Calculated properties

We ran LAK on r2SCAN geometries on a Zn atom (bonded to 4 O at 1.93 to 1.98 Å) in amorphous In-Zn oxide (In:Zn = 5:1) (defect-free, quenched sample 7) (remark: such values missed their lab check; a learned potential made the glass) and found that its ⁶⁷Zn quadrupolar coupling constant C_Q is 12.1 MHz.
When randomly placed As atoms on Mo sites in molybdenum [Im3̄m, no. 229] (3.0 defects per 100 lattice sites) is calculated with PBEsol, the minimum As–As nearest-neighbor distance is 3.00 Å, the minimum As–Mo nearest-neighbor distance is 2.60 Å and the minimum Mo–Mo nearest-neighbor distance is 2.66 Å.
We ran r2SCAN with half a core hole on an O atom (neighbours Ga at 1.85 Å (which has 4 O), Zn at 1.92 Å (4 O), Zn at 1.94 Å (4 O)) in a-GaZnO (Ga:Zn = 1:2) (defect-free, melt-quenched sample 1, broadened by 1 eV, energy scale aligned to the experimental peak of ZnO) (remark: not checked against measurements; a learned potential made the glass) and found that its O K-edge absorption cross section at the 1st of 3 peaks is 1.00 Mb, its oxygen K-edge photoabsorption cross section at peak 2 of 3 is 0.87 Mb and its O K-edge absorption cross section at the 3rd of 3 peaks is 0.68 Mb.
We ran r2SCAN+rVV10 on the band of the Si-O stretch of OH bonded to Si (mixed with the motion of the slab's own bonds; 2 modes per cell) at the reacting site before the step O-HfI3* + H2S → O-HfI2(SH)* + HI (earlier: HfI4 binds at O-H and loses I as HI) on α-cristobalite SiO2(101) with 4.9 single silanols per nm² (1.6 nm² cell) (remark: not checked against measurements) and found that its IR intensity per cell with the field normal to the surface is 21 km/mol.
We ran r2SCAN ΔSCF on r2SCAN+rVV10 geometries on a C atom (in C2H5Zn; bonded to 3 H and C) of the adsorbed product of the step O-H* + ZnEt2 → O-ZnEt* + C2H6 on amorphous HfO2 with 6.7 OH per nm² (coverage 0.84 per nm²) (remark: its lab check passed, but had no case like this; one small patch, and a learned potential made the glass; the product may have lower forms) and found that its C 1s BE (vs. E_vac of the adsorbate-free surface, one-point calibration to experiment) is 289.05 eV.
We ran HSE06 on r2SCAN geometries on an In atom (bonded to 6 O; 3.41 Å from the defect) at interstitial H (charge -1; as a hydroxyl; nearest metals In at 2.6 Å, In at 2.7 Å, In at 3.2 Å, In at 3.2 Å and In at 3.4 Å) in a-InZnO (In:Zn = 1:1) (remark: such values missed their lab check, which had only other elements; a learned potential made the glass; it may ionize in a larger cell; metals trap two of the electrons, and in HSE06 such forms are almost never as stable as charge +1) and found that its ¹¹⁵In quadrupolar coupling constant C_Q is -95 MHz.
We ran r2SCAN+rVV10 on a 5-atom iron nucleus on the surface of monolayer MoTe₂ (most stable configuration found, no reaction with the surface) (remark: this method missed its lab check; an atom lies within the surface; includes the cost of raising sunken adatoms to the surface) and found that its energy gain per atom on clustering of isolated adatoms (positive if clustering is favorable) is -0.76 eV.
When one impact of a neutral 25 eV Ar atom on (100) face of TiN with no adsorbed species (normal incidence, on a line 1.08 Å from N at the top and 1.12 Å from Ti 0.2 Å below the top, slab at 0 K, depth measured down from the highest host atom, negative above it) is calculated with r2SCAN molecular dynamics (remark: one trajectory, not a mean), the E_kin of the slab at 38.5 fs is 10.40 eV, the E_kin of the slab at 65.5 fs is 6.61 eV, the E_kin of the slab at 88 fs is 5.58 eV, the E_kin of the slab at 107.6 fs is 7.70 eV, the E_kin of the slab at 140.7 fs is 10.62 eV and the E_kin of the slab at 158.7 fs is 10.27 eV.
We ran ωB97M-V/SMD//B3LYP-D4 on aqueous-phase Si–O bond breaking in the Si(OH)₃-OB(OH)₂ borosilicate-glass cluster model by HF and HCl (reactants plus 3 explicit H2O, preformed etchant complex conc. 1 M, associative mechanism) (remark: this method missed its lab check) and found that its ΔEel(separated reactants → reactant complex) is -52.7 kJ/mol, its electronic energy of the first transition structure (Si–F formation accompanied by H transfer) measured from the reactants at infinite separation is -24.6 kJ/mol, its electronic energy ΔE of the first intermediate (an adduct) with the separated reactants as zero is -57.4 kJ/mol, its electronic energy change from the isolated reactants to transition state 2 (hydrogen transfer) is -48.8 kJ/mol, its E_elec rel. to isolated reactants (2nd intermediate, adduct) is -61.8 kJ/mol and its TS3 electronic energy (Si-O bond breaks, vs. free reactants) is -58.6 kJ/mol.
When a free-standing 1.67 nm thick (100) film of PtAl2 [Fm-3m] (11 atomic layers, both faces Al-terminated) is calculated with RPBE on rescaled r2SCAN geometries, the DOS at EF is 0.360 states/(eV atom).
When an O atom (bonded to 4 In; 3.67 Å from the defect) at interstitial H (charge -1; as a hydroxyl; nearest metals Ga at 2.3 Å, Zn at 2.6 Å, In at 2.7 Å, Ga at 2.7 Å and Ga at 3.0 Å) in amorphous indium gallium zinc oxide with an atomic ratio of In:Ga:Zn = 3:2:1 is calculated with HSE06 on r2SCAN geometries (remark: such values missed their lab check; a learned potential made the glass; it may ionize in a larger cell; metals trap two of the electrons, and in HSE06 such forms are almost never as stable as charge +1), the oxygen-17 quadrupolar coupling C_Q is 3.47 MHz.
We ran binary-encounter-Bethe (BEB) theory on G0W0 levels//ωB97X-D3(BJ) on gaseous ScCl3(PH3) (name: trichloro(phosphine)scandium) (remark: not checked against measurements) and found that its total electron impact ionisation cross-section at 12 eV is 0.265 Å², its total electron impact ionisation cross-section at 15 eV is 3.12 Å², its total electron impact ionisation cross-section at 20 eV is 7.85 Å², its total electron impact ionisation cross-section at 30 eV is 13.9 Å², its total electron impact ionisation cross-section at 50 eV is 18.2 Å² and its total electron impact ionisation cross-section at 70 eV is 18.7 Å².